Calculated properties

monoclinic Si5GeN8 (Pm) ((001) in-plane biaxial strain of -1.5%) was studied in GGA-PBE, where its mh* (harmonic average over directions) equals 1.203 mₑ, its strain energy per atom equals 6.982 meV/atom and its mean in-plane normal stress in the tension-positive convention equals -6.769 GPa.
Within GGA-PBEsol, monoclinic ScInYGaN4 (P2/m) (remark: doubtful: the gap is so narrow that the bands may be inverted) is found to have a mh* (harmonic average over directions) of 0.513 mₑ.
Within PBE+D3, monoclinic BaO6BrCl (Cc) ((010) in-plane biaxial strain of +0.8%) (remark: doubtful) is found to have a mh* (harmonic average over directions) of 5.896 mₑ.
monoclinic Y6ScGaN8 (P2/m) was studied in r²SCAN, where its mh* (harmonic average over directions) equals 0.419 mₑ.